First-principles data

Na3GaNp3S8 (space group R-3m) was studied in HSE06, where its calculated band gap E_g equals 0.15 eV.

IrSr2Zn (space group R3m) was studied in r²SCAN+rVV10, where its Ir-site V_zz equals 13.9 ×10²¹ V/m², its η_Q(Ir) equals 0.00, its magnitude of C_Q(Ir) equals 274 MHz and its highest NQR transition frequency for Ir equals 137 MHz.

Within r2SCAN, Cu2GeHgS2Se2 (space group C2) is found to have an rms vibrational amplitude of copper along a single axis at T = 0 K of 0.054 angstrom, an rms vibrational amplitude of mercury along a single axis at T = 0 K of 0.044 angstrom, an rms vibrational amplitude of germanium along a single axis at T = 0 K of 0.041 angstrom, an rms vibrational amplitude of selenium along a single axis at T = 0 K of 0.043 angstrom and an rms vibrational amplitude of sulfur along a single axis at T = 0 K of 0.051 angstrom.

Within r2SCAN, the 193Ir Mössbauer spectrum of SrTiNbIr2 (space group I-4m2) is found to have an iridium quadrupole splitting Δ of -3.98 mm/s, an Ir-site V_zz of -25.7 ×10²¹ V/m² and a η_Q(Ir) of 0.16.

CrO7RbV2 (space group P2/c) was studied in r²SCAN + SOC, where its magneto-crystalline anisotropy energy density K_MCA equals 0.033 MJ/m³ and its magnetocrystalline anisotropy (MCA) equals 0.029 meV per magnetic atom.

In5S8 (space group F-43m) was studied in r2SCAN, where its elastic stiffness C44 equals 15.6 GPa.

Within r²SCAN+rVV10 shifted to the HSE06 gap, Se3Sr (space group Pc) is found to have an α at 589 nm (direct transitions only) of 12 per μm.

Within r2SCAN, a La–Al defect pair (La_Hf–Al_Si) in zircon-type HfO4Si (remark: Al_Si–La_Hf can rearrange into a lower defect) is found to have a (0/1-) CTL above the VBM of 0.13 eV.

Within r2SCAN, FeKNaO3 (space group C2/c) is found to have a T_MF of 297 K, a Weiss constant θ of -308 K, a magnon bandwidth of 39 meV and a fastest spin-wave speed of 16 km/s.

CrMn5Fe2 (space group I4/mmm) was studied in r²SCAN + SOC, where its chromium orbital moment m_orb for S ∥ c equals -0.018 Bohr magnetons, its iron orbital moment m_orb for S ∥ c equals 0.032 Bohr magnetons, its orbital moment per Cr atom (M ∥ a) equals -0.017 Bohr magnetons and its orbital moment per Fe atom (M ∥ a) equals 0.048 Bohr magnetons.

The 193Ir Mössbauer spectrum of Rb2TlIrCl6 (space group Pmmn) was studied in r²SCAN+rVV10, where its iridium quadrupole splitting Δ equals 0.06 mm/s, its Ir-site V_zz equals 0.40 ×10²¹ V/m² and its η_Q(Ir) equals 0.05.

CrPd5Se (space group P4/mmm) was studied in r²SCAN + SOC, where its magneto-crystalline anisotropy energy density K_MCA equals 1.07 MJ/m³ and its magnetocrystalline anisotropy (MCA) equals 0.74 meV per magnetic atom.

orthorhombic FeB(001)/hexagonal V2AlC(0001) was studied in r²SCAN+rVV10, where its ideal work of separation equals 5.43 J m⁻², its shortest distance across the interface equals 2.12 angstrom and its Φ(film) − Φ(substrate) equals -0.21 eV.

Within r²SCAN+rVV10, La2Zn2I (space group R-3m) is found to have a product of resistivity and electron mean free path along the least favourable axis of 182 ×10⁻¹⁶ Ω m².

Within r2SCAN, IrO6Rb4 (space group R-3c) is found to have an absolute local spin moment on Ir including SOC of 0.08 Bohr magnetons and a net spin magnetisation including spin-orbit coupling of 0.17 μB per formula unit.

C in an interstitial position (C_i) in amorphous Ge–O (33.3 at.% Ge and 66.7 at.% O) was studied in HSE06 (remark: this method failed its lab check; a learned potential made the glass; the carrier often lies away from the defect), where its σ[ε(0/-1)] over sites, level referenced to the VBM equals 0.19 eV.

Within r2SCAN, AgCLa3 (space group C2/m) is found to have a nearest-neighbour La–C distance of 2.59 angstrom and a nearest-neighbour spacing d(Ag–Ag) of 2.89 angstrom.

Within r²SCAN + SOC, Fe5Mn (space group Cm) is found to have a manganese orbital moment m_orb for the [0.39 0 1] spin direction of 0.001 Bohr magnetons and a Mn orbital moment for magnetization along [3 0 −2] of 0.002 Bohr magnetons.

Within HSE06 + SOC, Cs2PdI6 (space group Fm-3m) is found to have a carrier concentration n = p in the undoped material at 300 K of 1.5e+16 per cm³.

Within r2SCAN, the 197Au Mössbauer effect in Al4AuRuY2 (space group Amm2) is found to have a gold quadrupole splitting Δ of 2.11 mm/s, an Au-site V_zz of 19.9 ×10²¹ V/m² and a η_Q(Au) of 0.05.

Au3Cr (space group P63/mmc) was studied in r²SCAN + SOC, where its chromium orbital moment m_orb for S ∥ c equals -0.019 Bohr magnetons and its orbital moment per Cr atom (M ∥ a) equals -0.027 Bohr magnetons.

Within r2SCAN, Cu2ZnGeTe2S2 (space group Fmm2) is found to have a r.m.s. amplitude of vibration of copper parallel to the a axis at 298 K of 0.129 angstrom, a √⟨u_b²⟩ of Cu at 298 K of 0.121 angstrom, a root-mean-square displacement of copper along the c axis at 298 K of 0.127 angstrom, a r.m.s. amplitude of vibration of zinc parallel to the a axis at 298 K of 0.126 angstrom, a √⟨u_b²⟩ of Zn at 298 K of 0.112 angstrom and a root-mean-square displacement of zinc along the c axis at 298 K of 0.118 angstrom.

Within r2SCAN, the 197Au Mössbauer effect in Au2In3PdY3 (space group P-62m) is found to have a gold quadrupole splitting Δ of 2.56 mm/s, an Au-site V_zz of 24.2 ×10²¹ V/m² and a η_Q(Au) of 0.00.

Substitutional F on the O site (F_O) in N2OZr2 (space group P1) (Wyckoff site 1a, (x, y, z) = (0.02, 0.75, 0.03), atomic chemical potentials minimizing the defect formation energy) was studied in r²SCAN with HSE06 band edges, where its defect formation energy with E_F halfway between the VBM and CBM equals -0.05 eV.

Within DD-RSH-CAM, H in an interstitial position (H_i) in Ba2S4Ti (space group P21/m) (remark: further charges may be stable) is found to have a (1+/1-) CTL above the VBM of 2.54 eV and a (1+/1-) CTL below the CBM of 1.47 eV.

Within r²SCAN with HSE06 band edges, vanadium on the Cu site in ilmenite-type CuO3V (space group R-3) (at the allowed chemical potentials that minimize its formation energy) (remark: further charges may be stable) is found to have a defect formation energy with E_F halfway between the VBM and CBM of 0.53 eV.

Within r²SCAN+rVV10, TiN(001) deposited on C54-structured TiSi2(001) is found to have a Young's contact angle of 65 degrees.

H in an interstitial position (H_i) in AlAs3In2 (space group I-4m2) was studied in HSE06, where its (1+/1-) CTL above the VBM equals 0.83 eV and its (1+/1-) CTL below the CBM equals 0.29 eV.

Fe2InNi8 (space group C2/m) was studied in r²SCAN + SOC, where its magneto-crystalline anisotropy energy density K_MCA equals 0.22 MJ/m³, its magnetocrystalline anisotropy (MCA) equals 0.017 meV per magnetic atom, its anisotropy field equals 0.56 T, its magnetic hardness parameter κ equals 0.53 and its theoretical limit of the magnetic energy product (BH)_max equals 190 kJ/m³.

Zr2RhIr3Si4 (space group P-4m2) was studied in r2SCAN, where its Rh-site V_zz equals 0.40 ×10²¹ V/m².

Si vacancy in Cu2MgSiS4 (space group Pmn21) was studied in HSE06, where its (2-/3-) CTL above the VBM equals 2.08 eV, its (2-/3-) CTL below the CBM equals 0.98 eV, its (3-/4-) CTL above the VBM equals 2.44 eV and its (3-/4-) CTL below the CBM equals 0.63 eV.

Within r²SCAN + SOC, Au6MnPd5 (space group Cmmm) is found to have an orbital moment per Mn atom (M ∥ a) of 0.014 Bohr magnetons and a Mn orbital moment for magnetization along the b axis of 0.014 Bohr magnetons.